Si(111), with one F on each top Si atom, etch step (*Si)3SiF + FNO(g) → (*Si)2SiF2 + *Si(NO) (FNO breaking the Si-Si back bond), 1.15 nm² cell by RPBE//r2SCAN+rVV10 (remark: r2SCAN+rVV10 missed its lab check on barriers; a lower path may exist; a structure isn't fully relaxed; other bonds change too; the path was followed in a higher electronic state) -> transition-state energy relative to the final state, ETS − EFS 1.73 eV